Calculated properties

Compound; System; Method; Remark; Segregation energy from a substitutional site in bulk Mo (negative if bound) (most stable site) [eV]
Y at the Σ13 (510)[001] symmetric tilt grain boundary in bcc Mo; one solute atom per 0.76 nm²; DFT (PBEsol); the same calculation in r2SCAN missed its lab check; -2.11